Simulation summary

A (100)-oriented slab of BaAl4 intermetallic (about 9 Å thick, with lead in place of the outermost aluminum) was studied in revPBE, where its electron work function equals 3.3 eV.

A 2D sheet of C1 Nb1 S2 Ta1 was studied in rev-vdW-DF2, where its electron work function equals 5.8 eV.

Within DFT-LDA, a 2D sheet of TiFeCl6 (titanium iron chloride) (#146) (1-layer) is found to have an electron work function of 5.8 eV.

Within DFT (PBE), a body-centered cubic Ta(111) slab (t_film = 7.6 Å) is found to have an electron work function of 3.8 eV. When it is measured, the work function is 4 eV (bcc, single crystal, (111) face, thermionic emission).

Within PBE+D2, a (001)-oriented slab of MgFe2O3 (magnesium iron oxide) (about 13 Å thick, with nickel in place of the outermost iron) (remark: doubtful) is found to have an electron work function of 4.4 eV.

an ordered Ga0.5Al0.5Sb(010) slab (#8) (t_film = 8.4 Å) was studied in DFT-LDA, where its electron work function equals 4.7 eV.

an α-Zr(11-20) slab (#194) (t_film = 6.4 Å) was studied in r2SCAN+rVV10 (remark: doubtful: the cell's symmetry or starting geometry may have kept it from a lower structure), where its electron work function equals 3.3 eV. As measured, Zr (P63/mmc) has a work function of 4.09 eV.

The (010) surface of Fe3Co (Cmmm) (7.9 Å film) was studied in DFT (PBEsol), where its electron work function equals 5.0 eV.

a Co1 O6 Sb2(100) slab (#136) (t_film = 9.3 Å) was studied in DFT (PBEsol), where its electron work function equals 6.3 eV.

A (11-20)-oriented slab of As1 Sb1 (about 10 Å thick, with bismuth in place of the outermost antimony) was studied in DFT-LDA, where its electron work function equals 4.4 eV.

a MnP-type FeP(100) slab (t_film = 5.1 Å) was studied in DFT (PBEsol) (remark: not the ground state), where its electron work function equals 5.1 eV.

an As1 Bi1 In1 Sb1(11-20) slab (#160) (t_film = 4.1 Å) was studied in DFT-LDA, where its electron work function equals 4.4 eV.

The (001) surface of TaAl12 (Im-3) (11.5 Å film) was studied in DFT (PBEsol), where its electron work function equals 4.2 eV.

Within PBE+D3(BJ), a 2D sheet of NbWS4 (niobium tungsten sulfide) (#8) (thickness of 2 layers) is found to have an electron work function of 5.9 eV.

an ordered Zr0.5Ti0.5Si(010) slab (#26) (t_film = 5.2 Å) was studied in optB88-vdW, where its electron work function equals 4.2 eV.

Within AM05, a (0001) film of La3Sc (about 8 Å thick, with Lu for the outermost La) is found to have an electron work function of 3.4 eV.